DFT results

At the RPBE level, a sheet of GaIn2Sb3Te9 (remark: doubtful) shows a valence band maximum below the vacuum level of 4.61 eV.
According to DFT (PBEsol), Zn substituting for Li (site 1 of 2) in Li2TaNbO6 (space group R3) (1 in 8) (remark: doubtful: it includes the strain energy of another functional's geometry) has a substitution energy E_sub of 2.80 eV.
According to SCAN, the (11-20) surface of MgAl2N2 (space group R-3m) (9.1 Å film) has a valence band maximum below the vacuum level of 4.13 eV.
According to r2SCAN meta-GGA, hexagonal Cu3Sn (space group P6_3/mmc, No. 194) has a density of states within about 0.4 eV of the Fermi energy of 0.249 states/eV per atom.
According to PET-OMAD-S (machine-learned potential), the (110) bcc Mo surface (4.5 Å thick film) has a surface energy per unit area of 2.88 J/m^2. Experiment gives Mo (Im-3m) a mean surface energy of 1.96 J/m² (solid at melting point).
At the TPSS level, a neutral vacancy (Vac_Ir) in fcc Ir (27-atom cell, chemical potentials of the pure elements) (remark: doubtful: it includes the strain energy of another functional's geometry) shows an energy of formation of 2.54 eV. In the lab, Ir (Fm-3m) shows a vacancy formation energy of 1.97 eV.
According to SevenNet-l3i5 (machine-learned potential), Cu2InAlO4 (space group C2/m) has an average volume per atom of 12.2 Å3/atom.
At the rSCAN level, W replacing Hf (W_Hf) (site 3 of 3) in hexagonal Hf5N6Zr (space group P-6m2, No. 187) (x_W = 20%) shows a density of states within about 0.4 eV of the Fermi energy of 0.309 states/eV per atom.